formula	case	functional	remark	result
silicon (100) surface, initially bare with p(2×2) buckled dimers, with 1.7 × 10¹⁴ Br atoms/cm² adsorbed	1.18 nm² cell	r2SCAN+rVV10	-	mean Bader charge per added bromine atom bonded to 1 Si -0.69 e; mean bonded Br-Si interatomic distance, added Br attached to 1 Si 2.238 Å
initially bare α-Al2O3(0001), after adsorbing 0.7 HF per nm²	1.37 nm² cell	r2SCAN+rVV10	-	mean Bader charge per added hydrogen atom bonded to 1 O 0.62 e; mean bonded H-O interatomic distance, added H attached to 1 O 0.970 Å
initially clean, siloxane-terminated α-quartz SiO2(0001) surface after adsorption of 2.8 HCl molecules per nm²	1.44 nm² cell	r2SCAN+rVV10	a rebuilt layer, which a real surface needn't reach	mean Bader charge per added hydrogen atom bonded to 1 O 0.64 e; mean bonded H-O interatomic distance, added H attached to 1 O 0.972 Å
rearranged NH2- and NH-terminated amorphous Si3N4 surface in which 0.9 NH2 groups per nm² have been replaced by fluorine	1.16 nm² cell	r2SCAN+rVV10	one patch of a glass that a learned potential made	mean Bader charge per added fluorine atom bonded to 1 Si -0.89 e; mean bonded F-Si interatomic distance, added F attached to 1 Si 1.608 Å